r2SCAN predicts that Cs2SrTa2O7 (space group C2/c, #15) has an E_f of -2.85 eV per atom. optB86b-vdW predicts that Ta2BSe2 (space group P-3m1, #164) has an E_f of -0.82 eV per atom. r2SCAN predicts that ordered Mg0.25Cd0.75 (space group Imm2, #44) has an E_f of -0.04 eV per atom. In the lab, Cd3Mg (P63/mmc) shows a formation enthalpy of -20.8 kJ/mol (298 K). r2SCAN gives Cu2CdGeTe4 (space group I-42m, #121) an E_f of -0.23 eV per atom. r2SCAN+rVV10 gives Li3InBr6 (space group C2/m) an E_f of -1.44 eV per atom. r2SCAN gives KW4O8 (space group I4/m, #87) an E_f of -2.00 eV per atom. vdW-DF3-opt2 predicts that ScTaS4 (space group P2/m, #10) has an E_f of -1.41 eV per atom. r2SCAN gives yttrium monocarbide (YC) (space group C2/m, #12) an E_f of -0.36 eV per atom. HSE06+D3 gives In4Se5 (space group P3m1, #156) an E_f of -0.55 eV per atom. HSE06 gives K2AuAs (space group Cmcm) an E_f of -0.56 eV per atom. r2SCAN gives ThOSe (space group P4/nmm) an E_f of -3.23 eV per atom. r2SCAN predicts that LaBeBO4 (space group I-4, #82) has an E_f of -3.11 eV per atom.